Computed values

Task: estimate the DFT-r2SCAN result for Ca-site Ta (Ta_Ca) (16-fold site) in Ca3Ga9Pt2 in C2/m (1 out of 6).
Answer: energy of substitution 3.41 eV